Calculated properties

- monoclinic HfO2 (space group P21/c), W on Hf's site next to interstitial H, net spin 1 μB at charge 0 and 2 μB at charge -1: HSE06 (remark: the host also self-traps holes; such values missed their lab check) 0 K emission peak width (FWHM) for capture of a VBM hole by the -1 charge state 0.52 eV